| Formula | Symmetry | System | Theory | Quadrupole coupling eQVzz/h of ¹⁴N [MHz] | Net spin on the atom (in its Voronoi cell) [electrons] |
|---|---|---|---|---|---|
| wurtzite aluminum nitride | P63mc | Na replacing Al, charge +1, spin 3/2, about C3v symmetry, nucleus: N with 3 Al at 1.86 Å and 1 Na at 2.22 Å, 3.49 Å from the atom with the most spin | r²SCAN on HSE06 geometries | 1.95 | 0.328 |
| wurtzite GaN | P63mc | S on N's site next to a vacancy of N, charge +1, spin 1/2, about C1 symmetry, nucleus: N with 4 Ga at 1.93 to 1.95 Å, 1.93 Å from the atom with the most spin | r²SCAN on HSE06 geometries | 0.28 | 0.065 |